Simulation summary

When one N2 molecule in amorphous-phase MgSiO3 (at the saddle point of the hop through one cell's limiting aperture, centered 1.95 Å from the closest atom of the undeformed glass, nearest contact N–O 2.28 Å) is calculated with r²SCAN+rVV10 (remark: a learned potential made the glass; bonds of the glass change; a lower path may be missing), the molecular Bader charge is -0.14 e, the molecular bond length is 1.115 Å, the maximum host-atom displacement is 0.84 Å and the glass strain energy is 1.30 eV. We ran r²SCAN+rVV10 on one HF molecule in amorphous-phase GeO2 (at one cell's bottleneck, in a ring of 11 Ge and 11 O atoms, centred 2.02 Å from the nearest atom of the undisturbed glass, closest contact H to O 1.41 Å, at the transition state) (remark: a learned potential made the glass) and found that its molecular Bader charge is -0.03 e, its molecular bond length is 1.013 Å, its maximum host-atom displacement is 0.33 Å and its glass strain energy is 0.64 eV. We ran r²SCAN+rVV10 on one N2 molecule in a-SiO_x with x = 1.5 (simulation cell: Si44O66) (at one cell's bottleneck, in a ring of 6 Si and 6 O atoms, centred 2.18 Å from the nearest atom of the undisturbed glass, closest contact N to O 2.58 Å, at the transition state) (remark: the glass is a bond-switching model) and found that its molecular Bader charge is -0.02 e, its molecular bond length is 1.112 Å, its maximum host-atom displacement is 0.37 Å and its glass strain energy is 0.23 eV. When one CO2 molecule in amorphous As2Se3 (at one cell's lowest site, centred 2.37 Å from the nearest atom of the undisturbed glass, closest contact O to As 2.97 Å, at rest) is calculated with r²SCAN+rVV10 (remark: a learned potential made the glass), the molecular Bader charge is -0.10 e, the length of the molecule's longest bond is 1.171 Å, the maximum host-atom displacement is 0.92 Å and the glass strain energy is 0.18 eV. We ran r²SCAN+rVV10 on one N2 molecule in a-SiN:H ([H] = 20 at.%, cell composition Si44N62H26) (at one cell's bottleneck, in a ring of 10 Si and 10 N atoms, centred 1.68 Å from the nearest atom of the undisturbed glass, closest contact N to H 2.06 Å, at the transition state) (remark: the glass is a bond-switching model; for the intact gas, which may also react with the glass) and found that its molecular Bader charge is -0.07 e, its molecular bond length is 1.115 Å, its maximum host-atom displacement is 0.59 Å and its glass strain energy is 0.46 eV.